Simulation summary

When the reaction O-H* + WF6 → O-WF5* + HF (first ligand exchange) on α-quartz SiO2(0001) with 9.7 geminal silanols per nm² (1.44 nm² cell) is calculated with transition-state theory on rev-vdW-DF2//r2SCAN+rVV10 (remark: r2SCAN+rVV10 missed its lab check on barriers; a lower path may exist), the log10 surface reaction rate constant (s⁻¹, from the adsorbed state, 300 °C) is 3.3 and the log10 surface reaction rate constant (s⁻¹, from the adsorbed state, 400 °C) is 4.4.